At the LDA level, the (110) surface plane of cubic Ba2CaFeO6 (Fm-3m) (8.7 Å film) shows a work function φ of 5.1 eV. According to r2SCAN, the (110) surface of TaRh2Al (P4/mmm) (10.2 Å film) has a work function φ of 4.7 eV. According to HSE06, a thin (010)-oriented layer of Ni5Al (about 11 Å thick ({110} on the underlying cubic axes)) (remark: doubtful) has a work function φ of 4.2 eV. At the r2SCAN level, a thin (110)-oriented layer of SrCd2 (about 11 Å thick, with Ag for the outermost Cd) shows a work function φ of 3.1 eV. According to HSE06, the (001) surface of Ti3Zn2N (P4132) (5.1 Å film) has a work function φ of 3.7 eV. According to PBEsol, the (111) surface of YbTl3 (Pm-3m) (5.4 Å film) (remark: doubtful) has a work function φ of 3.8 eV. According to PBEsol, arsenic replacing sulfur in a sheet of HfZr2S3Se3 (1 in 12) (remark: doubtful) has a work function φ of 6.0 eV. According to r2SCAN+rVV10, the (100) surface plane of tetragonal ScFeC2 (P4/nmm) (5.0 Å film) has a work function φ of 3.9 eV. At the r2SCAN+SOC level, the (110) surface plane of monoclinic Ba3Au4Cu2 (C2/m) (8.5 Å film) shows a work function φ of 2.7 eV. According to r2SCAN, the (110) surface plane of tetragonal CrPd8 (I4/mmm) (11.6 Å film) (remark: not the ground state) has a work function φ of 4.9 eV. According to PBEsol, a thin (010)-oriented layer of TiMo3 (about 9 Å thick ({110} on the underlying cubic axes)) has a work function φ of 4.6 eV. At the HSEsol+SOC level, the (11-20) surface plane of rhombohedral TaNb2C2 (R-3m) (7.8 Å film) shows a work function φ of 3.4 eV. At the r2SCAN level, a thin (001)-oriented layer of Ba3Pd3Cu (about 15 Å thick (on the ordered crystal's own axes), with Pt for the outermost Pd) shows a work function φ of 2.2 eV. According to HSE06, the (110) surface plane of tetragonal ordered Hf0.2Ti0.8C (I4/mmm) (6.6 Å film) has a work function φ of 4.3 eV. At the PBEsol level, the (100) surface of ZrNiGe (P4/nmm) (13.3 Å film) shows a work function φ of 4.0 eV. According to HISS+SOC, a thin (001)-oriented layer of Mg4PdBi (about 10 Å thick (on the ordered crystal's own axes)) (remark: doubtful: this k-mesh is coarse for a metal) has a work function φ of 3.7 eV. At the HSE06 level, the (0001) surface plane of hexagonal Pt3Sn (P6_3/mmc) (4.6 Å film) shows a work function φ of 5.2 eV. According to HSE06, a thin (10-10)-oriented layer of La3CoAl3Si2 (about 12 Å thick (on the ordered crystal's own axes)) has a work function φ of 2.7 eV. According to LDA, the (11-20) surface of Ti3AgS6 (R-3) (8.8 Å film) has a work function φ of 5.4 eV. According to r2SCAN, the (001) surface plane of orthorhombic TiTaMo2 (Cmcm) (6.7 Å film) has a work function φ of 4.7 eV. According to HSE06, the (100) surface plane of tetragonal V2RhGa (I4/mmm) (6.2 Å film) has a work function φ of 4.5 eV. At the HSE03 level, the (010) surface plane of orthorhombic WCrO4 (Cmmm) (6.7 Å film) (remark: not the ground state; doubtful: this k-mesh is coarse for a metal) shows a work function φ of 5.1 eV. At the HISS level, the (110) surface plane of orthorhombic MgScZr2 (Pmm2) (5.1 Å film) shows a work function φ of 3.7 eV. According to HISS, the (110) surface plane of tetragonal Y2PdAg (P4/mmm) (19.8 Å film) has a work function φ of 3.2 eV. According to HSEsol+SOC, the (110) surface plane of orthorhombic IrRh3 (Pmmm) (10.9 Å film) has a work function φ of 5.3 eV. At the sX-LDA level, the (111) surface of L12 YPd3 (Pm-3m) (11.7 Å film) shows a work function φ of 4.2 eV. At the PBEsol level, the (010) surface plane of monoclinic RbO2 (C2/c) (6.8 Å film) shows a work function φ of 3.5 eV. According to r2SCAN+SOC, the (010) surface of Y6BiSe5 (C2/m) (12.3 Å film) has a work function φ of 2.7 eV. According to PBEsol, the (101) surface plane of tetragonal La2YSb2 (P4/mbm) (7.7 Å film) has a work function φ of 3.3 eV. At the HSE06 level, the (100) surface of PdGa3 (Cmcm) (5.1 Å film) shows a work function φ of 4.2 eV. At the LDA level, an ultrathin sheet of trigonal NiSe2 (P-3m1) (3 layers) shows a work function φ of 5.1 eV. At the PBEsol level, the (001) surface plane of orthorhombic Pt4Sn (Imma) (14.7 Å film) shows a work function φ of 5.0 eV.